[DFT (r2SCAN)] Sr2GaAl7 (P-4m2, #115): average Bader volume of Sr = 19.8 Å3, average Bader volume of Ga = 26.7 Å3, average Bader volume of Al = 22.1 Å3
[DFT (r2SCAN)] Pt2PdSi (Cmcm, #63) (remark: metallic, and in good metals electrons carry most of the heat): bulk/shear modulus ratio = 5.29, speed of longitudinal sound waves = 4.31 km s⁻¹, transverse acoustic velocity = 1.68 km s⁻¹, mean sound velocity vm = 1.90 km s⁻¹, Debye temperature TD = 231 K, κph,min = 0.71 W/(m K)
[r2SCAN+rVV10] C10H22Br2N4O2 (P-1, #2): ΔE(VB1–VB2) = 0.01 eV
[r2SCAN+SOC] C12H8FN3 (P-1, #2): spin-orbit-induced spin splitting in the valence band = 0.00 meV, valence-band spin-splitting constant = 0.00 eV Å, magnitude of the conduction-band spin splitting = 0.00 meV, spin-splitting coefficient α for conduction electrons = 0.00 eV Å
[DFT (r2SCAN)] MgPd8Sb2 (Immm, #71): formation energy per atom = -0.47 eV atom⁻¹
[DFT (r2SCAN)] Pt4Ga3Ge (Pm, #6): Pt 5d orbital occupancy per atom = 8.9, barycentre of the filled part of the Pt 5d band referenced to the Fermi energy = -3.76 eV, Ga 4s orbital occupancy per atom = 1.2, barycentre of the filled part of the Ga 4s band referenced to the Fermi energy = -6.90 eV, Ga 4p orbital occupancy per atom = 2.1, barycentre of the filled part of the Ga 4p band referenced to the Fermi energy = -4.06 eV
[DFT (r2SCAN)] UIrSi (Pnma, #62): average net Bader charge per U atom = 1.58 e, average net Bader charge per Ir atom = -1.62 e, average net Bader charge per Si atom = 0.05 e
[DFT (r2SCAN)] KZrF5·H2O (P21/c, #14): volume = 12.5 Å³/atom
[DFT (r2SCAN)] Ba2Zn3Sn4Ge (P-4m2, #115): σ_abs/V for a small spherical nanoparticle in water at λ = 400–700 nm = 13 μm²/μm³, σ_abs/V for a small spherical nanoparticle in water at λ = 700–1350 nm = 4.3 μm²/μm³
[DFT (r2SCAN)] La2ScIn (P21/m, #11): orbital-resolved DOS at EF for La 5d (eV⁻¹ per La atom) = 0.73, orbital-resolved DOS at EF for La 4f (eV⁻¹ per La atom) = 0.085, orbital-resolved DOS at EF for Sc 3d (eV⁻¹ per Sc atom) = 0.79, orbital-resolved DOS at EF for In 5s (eV⁻¹ per In atom) = 0.023, orbital-resolved DOS at EF for In 5p (eV⁻¹ per In atom) = 0.36
[DFT (r2SCAN)] W2Rh4Pt3 (C2/m, #12): average Bader volume of W = 12.7 Å3, average Bader volume of Rh = 14.4 Å3, average Bader volume of Pt = 16.4 Å3
[r2SCAN+U] Li4BiMnO6 (C2): site-averaged Mn spin moment (incl. induced contributions) = 4 Bohr magnetons